First-principles data

| Crystal | Space group | Case | Method | Remark | Result | measured |
|---|---|---|---|---|---|---|
| Ta5VCo10 | Immm | -1.5% biaxial strain in the (001) plane | DFT (PBEsol) | doubtful | strain energy 6.743 meV per atom | - |
| Ba2HfO4 | I4/mmm | - | SevenNet-0 (machine-learned potential) | - | ΔEf -3.20 eV atom⁻¹ | - |
| YFeCd5 | P4/mmm | +0.8% biaxial strain in the (110) plane | PBEsol+DMFT | not the ground state | long-time d-shell moment in the paramagnet (maximum over sites) 2.185 μ_B; maximum short-time (τ = 0) d-shell moment 2.405 μ_B | - |
| Fe6CoPt2Ni | P4mm | - | DFT (PBEsol) | - | volume 12.0 Å³ per atom | - |
| AgC2N3 | Pnma | -1.2% biaxial strain in the (100) plane | DFT (PBEsol) | doubtful | CBM effective mass 0.66 m_e | - |
| Tl4MnSnF12 | R-3m | at 8 GPa | DFT (PBEsol) | - | maximum site-projected spin moment 2.609 μ_B | - |
| Ti2TaMo5 | P42/mmc | - | r2SCAN meta-GGA | - | volume 15.9 Å³ per atom | - |
| NaScW2O8 | P-3m1 | - | r2SCAN meta-GGA | - | lowest photon energy hν with α ≥ 10 μm⁻¹ 4.878 eV; optical reflectivity at a wavelength of 589 nm 10.80 %; index of refraction at 589 nm 1.979; extinction coefficient at 589 nm 0.000; index of refraction at 193 nm 1.750 | - |
| Lu2IrCo | P4/mmm | - | PBEsol+DMFT | - | long-time d-shell moment in the paramagnet (maximum over sites) 0.445 μ_B; maximum short-time (τ = 0) d-shell moment 1.484 μ_B; quasiparticle mass enhancement factor m*/mb 1.763 | - |
| ZrO2 | Pnma | at 3 GPa | DFT (PBEsol) | - | lattice parameter a 6.452 Å; b-axis lattice constant 3.985 Å; lattice constant c 9.556 Å; theoretical density 3.332 g cm⁻³; nearest-neighbor distance averaged over all atoms 1.977 Å; shortest O nearest-neighbour distance 1.934 Å | ZrO2 (phase not stated) at ambient pressure: density = 5.89 g/cm³ |
| Hf2PtS6 | C2/m | at 6 GPa | HISS | - | theoretical band gap Eg 1.69 eV | - |
| Co3Ga | Cmcm | spins ferromagnetic | DFT (PBEsol) | - | lattice parameter a 6.522 Å; b-axis lattice constant 7.408 Å; lattice constant c 3.676 Å; theoretical density 9.220 g cm⁻³; nearest-neighbor distance averaged over all atoms 2.392 Å | - |
| LiHfRhGe | F-43m | - | DFT (PBEsol) | - | compression modulus 153 GPa | - |
| γ''-NbNi3 | I4/mmm | +2% uniaxial strain along [001] | r2SCAN meta-GGA | - | mean transverse normal strain -0.645 % | - |
| V4Mo3Ru2 | P-3m1 | at 2 GPa | r2SCAN meta-GGA | - | volume 13.9 Å³ per atom | - |
| Al5P2As3 | I-4m2 | at 1 GPa | HSE06 hybrid DFT | - | lattice parameter a 3.940 Å; lattice constant c 27.83 Å; theoretical density 3.240 g cm⁻³; nearest-neighbor distance averaged over all atoms 2.407 Å; shortest Al nearest-neighbour distance 2.378 Å; first-shell Al bond distance (max.) 2.436 Å | - |
| C2H4N2NiS4 | P21/c | - | N12 | - | theoretical min. direct gap 1.246 eV | - |
| Cu4MnSi2S7 | C2 | - | TASK | - | CBM effective mass 1.26 m_e | - |
| BaPd2S4 | P21/m | -0.8% biaxial strain in the (001) plane | DFT (PBEsol) | - | CBM effective mass 0.98 m_e | - |
| Ta4AlPb | I422 | - | DFT (PBEsol) | - | ΔEf 0.31 eV atom⁻¹ | - |
| Mo6AlSi | P4/mmm | - | LAK | - | near-Fermi-level density of states (DOS, window half-width ≈ 0.2 eV) 0.690 states/eV per atom | - |
| AuAlTiSe4 | I-4 | - | PBEsol+DMFT | - | theoretical band gap Eg 0.85 eV | - |
| Hf2ZrMoN2 | Amm2 | - | DFT (PBEsol) | - | near-Fermi-level density of states (DOS, window half-width ≈ 0.2 eV) 0.498 states/eV per atom | - |
| Ti3VO8 | Immm | +1.5% biaxial strain in the (100) plane | SevenNet-0 (machine-learned potential) | - | volume 10.8 Å³ per atom | - |